DFT results

Ag₄SnSe₅ (No. 87), neutral Ag vacancy (VAg), 40 atoms/cell / HSE06 / density of states within about 0.4 eV of the Fermi level: 0.360 states/eV per atom
C11b MoGe₂, Cd-on-Ge substitution (CdGe), 5.56% Cd doping / LDA / density of states within about 0.4 eV of the Fermi level: 0.334 states/eV per atom
Ru15Rh (Amm2), neutral Rh-on-Ru antisite (site 11 of 11), 48-atom cell / r²SCAN / density of states within about 0.4 eV of the Fermi level: 0.806 states/eV per atom
Zr8AlIn3 (Imm2) / r²SCAN / density of states within about 0.4 eV of the Fermi level: 0.919 states/eV per atom / shear modulus (Hill average): 51.57 GPa / Young's modulus (Hill average): 132.9 GPa / energy of mixing from Zr2In and Zr2Al in the P63/mmc structure: 3.240 meV/atom / Poisson's ratio (Hill average): 0.289 / longitudinal speed of sound in a polycrystal: 4.997 km/s
TiCo2Pt (P4/mmm), Au substituting for Pt, 25% Au / WC / density of states within about 0.4 eV of the Fermi level: 0.879 states/eV per atom / spin polarisation near the Fermi level: -58.55 % / net spin moment of the cell: 6.131 μB / largest spin moment on one atom: 0.966 μB
Ta₂NbNi₃Al₆ (No. 8) / r2SCAN+SOC / density of states within about 0.4 eV of the Fermi level: 0.597 states/eV per atom
Y₆GeP₂Se₃ (No. 2), neutral Se vacancy (VSe) (site 1 of 2), 36 atoms/cell / HSE12 / density of states within about 0.4 eV of the Fermi level: 0.250 states/eV per atom
SrIr₂O₆ (No. 162), Rh-on-Ir substitution (RhIr), substitution level 1/6 / MS0 / density of states within about 0.4 eV of the Fermi level: 0.524 states/eV per atom / spin polarisation near the Fermi level: -12.97 % / net spin moment of the cell: 4.637 μB / largest spin moment on one atom: 0.783 μB
Mg2TaPd9 (P4/mmm) / r2SCAN+D3(BJ)-ATM / density of states within about 0.4 eV of the Fermi level: 0.658 states/eV per atom
Ru₂GeSi (No. 225), neutral Si vacancy (VSi), 32 atoms/cell / PBEsol / density of states within about 0.4 eV of the Fermi level: 0.337 states/eV per atom
Sc3Ir2In3 (P-62m) / PBEsol / density of states within about 0.4 eV of the Fermi level: 0.609 states/eV per atom
La₄InTe₃ (No. 139) / HSE12s / density of states within about 0.4 eV of the Fermi level: 0.348 states/eV per atom
Ta₆Co₁₂AsP₁₁ (No. 157) / r²SCAN / density of states within about 0.4 eV of the Fermi level: 0.543 states/eV per atom
famatinite-type Cu₃SbSe₄, Pb-on-Cu substitution (PbCu) (site 2 of 2), 16.7% Pb doping / HSE06 / density of states within about 0.4 eV of the Fermi level: 0.244 states/eV per atom
HfRh4NiZn2 (P4/mmm) / r²SCAN / density of states within about 0.4 eV of the Fermi level: 0.435 states/eV per atom / spin polarisation near the Fermi level: -29.76 % / largest spin moment on one atom: 1.156 μB
Zr₃Ir₄ (No. 148), Zn-on-Ir substitution (ZnIr) (14-fold site), substitution level 1/16 / OFR2 / density of states within about 0.4 eV of the Fermi level: 0.623 states/eV per atom
GeSi₃C₃Sn (No. 156) / PBEsol / density of states within about 0.4 eV of the Fermi level: 0.159 states/eV per atom
Ta₇MoSi₄ (No. 5), middle pair / PBEsol / density of states within about 0.4 eV of the Fermi level: 0.628 states/eV per atom / interaction energy of the pair (negative for attraction): -0.053 eV
Sc2PBi (P63/mmc), Sn substituting for Bi, 1 in 8 / r2SCAN+rVV10 / density of states within about 0.4 eV of the Fermi level: 0.482 states/eV per atom
IrSn4 (C2/m), neutral Sn vacancy, 30-atom cell / r²SCAN / density of states within about 0.4 eV of the Fermi level: 0.389 states/eV per atom
Cu₅Sn (No. 155) / HISS / density of states within about 0.4 eV of the Fermi level: 0.212 states/eV per atom
ThOs₂ (No. 227), Y-on-Th substitution (YTh), 25% Y doping / r²SCAN / density of states within about 0.4 eV of the Fermi level: 0.862 states/eV per atom
Mo₃Co₃Al₂ (No. 155), In-on-Al substitution (InAl), substitution level 1/8 / r²SCAN / density of states within about 0.4 eV of the Fermi level: 0.853 states/eV per atom
Rh (No. 225), substitutional Mg atom (MgRh), substitution level 1/27 / optB88-vdW / density of states within about 0.4 eV of the Fermi level: 1.418 states/eV per atom
FeSi-type PdAl, Ni-on-Al substitution (NiAl), substitution level 1/16 / PBEsol / density of states within about 0.4 eV of the Fermi level: 0.394 states/eV per atom
Sr₃Nb₄O₁₂ (No. 204), neutral Sr vacancy (VSr), 38 atoms/cell / OFR2 / density of states within about 0.4 eV of the Fermi level: 0.153 states/eV per atom
Cu₂ZnAlTe₄ (No. 42) / BLYP / density of states within about 0.4 eV of the Fermi level: 0.451 states/eV per atom
Fe₂Al₃Si (No. 227), Tl-on-Al substitution (TlAl), substitution level 1/12 / r2SCAN+rVV10 / density of states within about 0.4 eV of the Fermi level: 0.536 states/eV per atom
Hf₇ZrC₄S₂O₂ (No. 6) / vdW-DF2 / density of states within about 0.4 eV of the Fermi level: 0.268 states/eV per atom
TiTaRu₂ (No. 65), neutral Ta vacancy (VTa) (next to 8 Ru, 4 Ta and 2 Ti), 24 atoms/cell / PBEsol / density of states within about 0.4 eV of the Fermi level: 0.463 states/eV per atom
La₅Pd₂Ga (No. 69), neutral interstitial Ga (Gaᵢ), 32 atoms/cell / rev-vdW-DF2 / density of states within about 0.4 eV of the Fermi level: 1.011 states/eV per atom
Co4PtNi3 (Pmma), neutral Pt-on-Co antisite (site 1 of 2), 32-atom cell / r2SCAN+rVV10 / density of states within about 0.4 eV of the Fermi level: 0.833 states/eV per atom / spin polarisation near the Fermi level: -67.94 % / net spin moment of the cell: 39.77 μB / largest spin moment on one atom: 2.062 μB